Sr₄SnSe₅ (space group R3̄m) by LDA => E_f -1.89 eV atom⁻¹
CsCl-type CoFe, +1.2% isotropic strain within the (110) plane by PBEsol+DMFT => maximum dynamically screened moment of a d shell in the paramagnetic state 2.429 μB, max. d-shell μ_inst 2.690 μB
LiHgBiF6 (space group P3), +0.5% uniaxial strain along [0001] by HSE06 => calculated E_g^dir 5.500 eV
MgHf3As4 (space group Pm-3m) by r2SCAN => E_f -1.01 eV atom⁻¹
ordered Si₀.₂₅Ge₀.₇₅C (space group P4̄3m) by PBEsol => arithmetic mean of the Voigt and Reuss shear moduli 159.5 GPa, Young's modulus (Voigt–Reuss–Hill average) 376.1 GPa, highest Gamma-point phonon wavenumber of the calculated cell 775.8 cm⁻¹, excess enthalpy over a mechanical mixture of F4̄3m SiC and F4̄3m GeC 4.720 meV atom⁻¹, Voigt-Reuss-Hill Poisson ratio ν_VRH 0.179, empirical Vickers hardness estimate 24.09 GPa
infinite-layer CaCuO₂, +1.5% uniaxial deformation along [110] by PET-MAD-S 1.6 (machine-learned potential) => E_strain 2.665 meV atom⁻¹, tension-positive uniaxial stress 4.913 GPa
Na₂HgBr₂I₂ (space group P1), in the unit cell of Ag₂HgBr₂I₂ by PBEsol => lowest Γ-point phonon frequency excluding acoustic modes (imaginary reported as negative) 25.94 cm⁻¹
MgScGa₆ (space group P4/mmm) by PBEsol => K_0 69 GPa
Y4AsP2Se (space group P2/m), +1.5% biaxial strain in the (001) plane by r2SCAN => lowest Γ-point phonon frequency excluding acoustic modes (imaginary reported as negative) 102.6 cm⁻¹
SrCdO2 (space group R-3m) by mBJ (remark: doubtful) => orientationally averaged effective hole mass (harmonic average) 1.150 m0
TiWN2 (space group P-6m2) by r2SCAN => calculated density 9.499 g/cm³, average distance from each atom to its closest neighbor 2.035 angstrom, cell length a 3.525 angstrom, c 4.220 angstrom, mean bond length between the Ti site and its 5 nearest neighbours 2.065 angstrom
Au₃AgNi₂ (space group P4/mmm) by MACE-MPA-0 (machine-learned potential) => E_f 0.05 eV atom⁻¹